Computed values

Within GGA-PBEsol, neutral lithium at an interstitial site in Cu$_{2}$UBa$_{2}$S$_{5}$ in C2/m (30-atom cell) is found to have a net spin moment of the cell of 7 μB and a largest spin moment on one atom of 1.914 μB.
Within HSE, a tungsten-on-vanadium substitution in V$_{2}$CaO$_{6}$ in C2/m (1 in 6) is found to have a theoretical widest gap near the Fermi level of 3.221 eV, a theoretical gap between filled and empty levels of 0.713 eV, a net spin moment of the cell of 1 μB and a largest spin moment on one atom of 0.528 μB.
Within GGA-PBEsol, ordered BaZn$_{0.25}$Cd$_{0.75}$OS in Cm is found to have a volume of 23 Å³/atom.
Within DFT-LDA, a sheet of PdNa$_{2}$Cl$_{6}$ in R$\bar{3}$ (4 layers) is found to have an ionization energy of 7.9 eV.